First-principles data

Ru-Ti-In compound Ru2TiIn [Fm-3m] by DFT-r2SCAN -> density 9.83 g/cm³, energy above competing phases 71 meV/atom, cohesive energy 5.35 eV/atom, states at Fermi level 0.94 per eV per atom
Li3V2O5 [Fddd] by r2SCAN+U -> density 3.89 g/cm³, energy above competing phases 28 meV/atom
HfBeSi [P63/mmc] by DFT-PBE -> density 8.43 g/cm³, cohesive energy 5.55 eV/atom, states at Fermi level 0.13 per eV per atom
YCo3B (yttrium cobalt boride) [Pm-3m], spin-unpolarized by DFT-r2SCAN -> density 7.60 g/cm³, cohesive energy 5.02 eV/atom, states at Fermi level 1.213 per eV per atom
K2PdBr4 (potassium palladium bromide) [P4/mmm] by r2SCAN+rVV10 -> density 3.68 g/cm³, energy above competing phases -18 meV/atom, cohesive energy 3.07 eV/atom [measured: density = 3.559 g/cm³]
Cs2TlAlH6 (cesium thallium aluminum hydride) [Fm-3m] by DFT-r2SCAN -> density 4.85 g/cm³, energy above competing phases 62 meV/atom, cohesive energy 2.31 eV/atom
Lu10Mn12CuC18 [Cm] by DFT-r2SCAN -> density 9.02 g/cm³, energy above competing phases 33 meV/atom, cohesive energy 5.76 eV/atom, states at Fermi level 0.21 per eV per atom
NbS3-I [P-1] by r2SCAN+rVV10 -> density 4.09 g/cm³, energy above competing phases 21 meV/atom, cohesive energy 4.95 eV/atom [measured: density = 4.143 g/cm³ (distorted ZrSe3 type)]
Pb3FeAs8O24 [P2/m] by r2SCAN+U+rVV10 -> density 6.39 g/cm³, energy above competing phases 27 meV/atom
Li2MgSb [Fm-3m] by DFT-PBE -> density 3.39 g/cm³, energy above competing phases 145 meV/atom, cohesive energy 2.24 eV/atom, states at Fermi level 0.30 per eV per atom
CaHf2O5 (calcium hafnium oxide) [Cmcm] by DFT-PBE -> density 6.69 g/cm³, cohesive energy 7.16 eV/atom
thiospinel FeCr2S4 by r2SCAN+rVV10 -> density 3.92 g/cm³, cohesive energy 4.47 eV/atom [measured: density = 3.81 g/cm³ (daubréelite, measured density, natural mineral)]